DFT results

Tl2Cu2ZrS4 [#2], substitutional P on the S site (3-fold site), sublattice concentration 1/12 by DFT-r2SCAN → ΔE_sub 1.93 eV
CaNiGa6 [#123], substitutional Zn on the Ga site (5-fold site), sublattice concentration 1/24 by r²SCAN+rVV10 (remark: doubtful: it includes the strain energy of another functional's geometry) → ΔE_sub 0.08 eV
TiTa5Al2C4 [P-3m1], Zr substituting for Ta (site 2 of 3), 1 in 20 by MACE-MPA-0 (machine-learned potential) → ΔE_sub -0.13 eV
Rh7Ni2 [#162], substitutional Pt on the Ni site, sublattice concentration 1/6 by DFT-PBEsol → ΔE_sub -0.32 eV
Ir2Co2PtAl5 [P-1], Pb substituting for Al (next to 6 Al, 3 Co, 4 Ir and 1 Pt), 1 in 15 by DFT-PBEsol → ΔE_sub 3.88 eV
PtPd9Ag2 [#123], substitutional Mg on the Ag site, sublattice concentration 1/4 by DFT-PBEsol → ΔE_sub -1.91 eV
Sr2Au4ZnSi3 [C222], Sn substituting for Si (5-fold site), 1 in 9 by DFT-HSE06 → ΔE_sub -0.27 eV
Sn6SiO8 [#119], substitutional Na on the Sn site, sublattice concentration 1/12 by SevenNet-l3i5 (machine-learned potential) → ΔE_sub -0.50 eV
calcium metavanadate [#12], substitutional Nb on the vanadium site, sublattice concentration 1/6 by DFT-PBEsol → ΔE_sub -0.74 eV
Mn3N2 [P4/mmm], C substituting for N, 1 in 16 by DFT-r2SCAN → ΔE_sub 1.55 eV
Mg4RhAg [P4/mmm], Li substituting for Ag, 1 in 4 by MS-PBEl (remark: doubtful: it includes the strain energy of another functional's geometry) → ΔE_sub 0.45 eV
2H-copper aluminum oxide [#194], substitutional Cd on the Cu site, sublattice concentration 1/8 by DFT-PBEsol → ΔE_sub 1.32 eV
HfSb [#198], substitutional Nb on the Hf site, sublattice concentration 1/16 by optB88-vdW (remark: doubtful: it includes the strain energy of another functional's geometry) → ΔE_sub 0.87 eV
TaTe2Br2 [#12], substitutional As on the Te site (4-fold site), sublattice concentration 1/16 by r²SCAN+rVV10 → ΔE_sub -0.03 eV
ZrRhAl2 [P4/mmm], Sn substituting for Al, 1 in 16 by r²SCAN+SOC → ΔE_sub 0.91 eV
ZrMoSe3Te [P3m1], Cl substituting for Se (site 2 of 3), 1 in 12 by SCAN+rVV10 (remark: doubtful: it includes the strain energy of another functional's geometry) → ΔE_sub 0.39 eV
Ba3MoO6 [#12], substitutional Sr on the Ba site (6-fold site), sublattice concentration 1/12 by r²SCAN+rVV10 → ΔE_sub -0.77 eV
ordered Zr0.5Ti0.5Se2 [#10], substitutional Rh on the Zr site, sublattice concentration 1/4 by PET-OMat-S (machine-learned potential) (remark: doubtful: it includes the strain energy of another functional's geometry) → ΔE_sub 3.05 eV
Mg6CuGa [Amm2], Li substituting for Mg (site 2 of 4), 1 in 24 by DFT-PBEsol → ΔE_sub -0.31 eV
ScNi6Ge4 [#187], substitutional Si on the Ge site (9-fold site), sublattice concentration 1/12 by SOGGA11 (remark: doubtful: it includes the strain energy of another functional's geometry) → ΔE_sub -0.33 eV
Zr3Ni4Si4 [Immm], Hf substituting for Zr (12-fold site), 1 in 9 by MS-PBEl (remark: doubtful: it includes the strain energy of another functional's geometry) → ΔE_sub 0.09 eV
BaYB12 [#225], substitutional La on the Ba site, sublattice concentration 1/4 by DFT-PBEsol → ΔE_sub -0.77 eV
TiCoNiAl [#216], substitutional Au on the Co site, sublattice concentration 1/8 by PET-OMat-S (machine-learned potential) → ΔE_sub 0.59 eV
ZrRu3C [#221], substitutional Mo on the Zr site, sublattice concentration 1/8 by DFT-HSE06 → ΔE_sub 3.66 eV